First-principles data

crystal & space group & functional & incompressibility [GPa] \\
\hline
Na$_{4}$Br$_{3}$I & I$\bar{4}$2m, #121 & PET-OMat-S (machine-learned potential) & 13 \\
AlGaCdSTe$_{2}$Se & P1, #1 & DFT (PBEsol) & 35 \\
MgBa$_{2}$P$_{2}$ & Cmc2$_{1}$, #36 & DFT (PBEsol) & 41 \\
AlInPSb & P$\bar{4}$m2, #115 & DFT (PBEsol) & 60 \\
BaZnAgGe2 & I-4m2 & DFT (PBEsol) & 64 \\
Mg$_{5}$CaAs$_{4}$ & P$\bar{3}$m1, #164 & DFT (PBEsol) & 55 \\
VReS3Te & P3m1 & rVV10 & 57 \\
Ga$_{2}$Ag$_{3}$Ca & Cmmm, #65 & DFT (PBEsol) & 80 \\
Ga4In & C2/m & DFT (PBEsol) & 47 \\
Pt$_{5}$PdHf$_{2}$ & I4/mmm, #139 & PET-OMAD-S (machine-learned potential) & 221 \\
CuBaTe$_{2}$ & I$\bar{4}$m2, #119 & r2SCAN meta-GGA & 45 \\
InCsS$_{2}$ & R$\bar{3}$m, #166 & DFT-LDA & 53 \\
BiTeS & C2/m & PET-OMAD-S (machine-learned potential) & 29 \\
Sc4CS3 & Cmmm & HSE06 hybrid DFT & 116 \\
NbPtNi4 & F-43m & PET-OMat-S (machine-learned potential) & 225 \\
AlInNa$_{2}$Se$_{3}$S & P1, #1 & PET-OMAD-S (machine-learned potential) & 26 \\